DFT results

At the PBEsol level, PtPdTe2SeS (Pm) (1 + 1 superlattice) (remark: doubtful: it includes the strain energy of another functional's geometry) shows a formation energy of -0.33 eV/atom.
According to r2SCAN, Ga<sub>3</sub>AlAs<sub>4</sub> (Amm2) has a formation energy of -0.50 eV/atom.
At the r2SCAN level, Th<sub>2</sub>SiGeTe<sub>2</sub> (P4/mmm) (1/1 SL) shows a formation energy of -1.08 eV/atom.
According to PBEsol, La<sub>6</sub>LuSc (Pmm2) (3/3 SL) has a formation energy of 0.06 eV/atom.
According to MACE-MPA-0 (machine-learned potential), MgZnCd<sub>2</sub>O<sub>4</sub> (Cm) (1/1 SL) has a formation energy of -1.64 eV/atom.
According to RPBE, WMoRu6 (P-6m2) (remark: doubtful: it includes the strain energy of another functional's geometry) has a formation energy of -0.06 eV/atom.
According to r2SCAN+rVV10, 3R-MoSSe (R3m) (remark: doubtful: it includes the strain energy of another functional's geometry) has a formation energy of -0.89 eV/atom.
At the PBE level, ZrHfO4 (Cmmm) shows a formation energy of -3.48 eV/atom.
At the r2SCAN level, Zr<sub>4</sub>C<sub>2</sub>SeS (P-3m1) (2/2 SL) shows a formation energy of -1.51 eV/atom.
According to SevenNet-l3i5 (machine-learned potential), NaLiTi<sub>4</sub>O<sub>6</sub> (P-3m1) (1/1 SL) has a formation energy of -2.50 eV/atom.
According to PET-MAD-S 1.6 (machine-learned potential), CsNaTe (P4/nmm) has a formation energy of -1.26 eV/atom.
According to MACE-MPA-0 (machine-learned potential), Si<sub>3</sub>GeSn<sub>2</sub> (Cm) has a formation energy of 0.09 eV/atom.
According to MACE-MPA-0 (machine-learned potential), AlBN<sub>2</sub> (P3m1) has a formation energy of -0.97 eV/atom.
At the PBE+D3 level, In<sub>2</sub>GaN<sub>3</sub> (P3m1) (remark: doubtful: it includes the strain energy of another functional's geometry) shows a formation energy of -0.10 eV/atom.
At the r2SCAN level, LaGe2 (P6/mmm) (remark: doubtful: it includes the strain energy of another functional's geometry) shows a formation energy of -0.69 eV/atom.
At the LDA level, a 2D slab of SnS<sub>2</sub> (remark: doubtful: it includes the strain energy of another functional's geometry) shows a formation energy of -0.46 eV/atom.